Calculated properties

We ran DFT-r2SCAN on the (100) surface of HfSnO4 (Cmmm) (10.2 Å film) and found that its electron affinity (EA) is 5.87 eV. We ran DFT (LDA) on a (001) film of Ba2IrO4 (about 13 Å thick (on the ordered crystal's own axes), with Sr for the outermost Ba) and found that its WF is 3.15 eV. When ilmenite-type LiTaO<sub>3</sub>(0001) surface (19.3 Å thick) is calculated with HSE06@PBE, the theoretical band-gap energy is 6.29 eV. Measurements on bulk LiTaO3 (R3c) find a band gap of 4.7 eV. When ordered W<sub>0.5</sub>Mo<sub>0.5</sub>Te<sub>2</sub> (C2/m) is calculated with rev-vdW-DF2, the theoretical band-gap energy is 0.76 eV. We ran DFT-PBE on ordered Mg<sub>0.5</sub>Zn<sub>0.5</sub>(001) surface (C2/m) (18.4 Å thick) and found that its DOS within ~0.2 eV of E<sub>F</sub> is 0.359 states/eV per atom. We ran PBEsol+D3 on a sheet of AgBiPCl (R3m) (2 layers) and found that its cleaving energy is 1.39 J m-2. We ran PBE+U+D3(BJ)-ATM on HfTiSnSiO<sub>8</sub> (I-4m2) and found that its atomic volume is 11.5 Å³/atom. We ran DFT-PBE on neutral interstitial boron in CsBaSb<sub>4</sub> (Pm) (36-atom supercell) and found that its largest host-atom relaxation distance is 0.957 Å. We ran SCAN on AuSn<sub>4</sub> (C2/c) and found that its DOS within ~0.4 eV of E<sub>F</sub> is 0.388 states/eV per atom. We ran DFT-PBE on a sheet of CdI2-type FeBr2 (P-3m1) (2 layers) and found that its WF is 5.11 eV. We ran r2SCAN+D4 on Hg<sub>3</sub>Zn<sub>2</sub>SeTe<sub>4</sub>(11-20) surface (R3m) (8.8 Å thick) and found that its theoretical band-gap energy is 1.35 eV. When In<sub>5</sub>GaSe<sub>4</sub>S<sub>2</sub> (Cm) is calculated with PET-OMat-S+D3(BJ) (machine-learned potential), the atomic volume is 27.5 Å³/atom.